r²SCAN predicts that cleavage along a (111) plane doped with Ca at Cu sites in copper (Cu) (space group Fm$\bar{3}$m) (1 Ca per 4 primitive in-plane unit cells (planar density 4.52 × 10¹⁴ cm⁻²), electrically neutral cell, fracture plane between layers initially 2.06 Å apart) (remark: not checked against measurements) has a relaxed work of separation (both faces together) of 1.139 J/m². r²SCAN on rescaled PBEsol geometries predicts that cleavage along a (0001) plane doped with Se at Co sites in cobalt metal (Co) (space group P6$_3$/mmc) (1 Se per 4 primitive in-plane unit cells (planar density 4.78 × 10¹⁴ cm⁻²), electrically neutral cell, fracture plane between layers initially 1.98 Å apart) (remark: not checked against measurements) has a relaxed work of separation (both faces together) of 2.65 J/m². r²SCAN+rVV10 on r²SCAN geometries gives cleavage through a sheet of Sb on Al sites in the (111) plane of Al (space group Fm-3m) (3.63 Sb per nm² or 1 per 4 primitive cells of the plane, neutral cell, cut between atomic planes 2.30 Å apart) (remark: not checked against measurements) a relaxed work of separation (both faces together) of 1.368 J/m².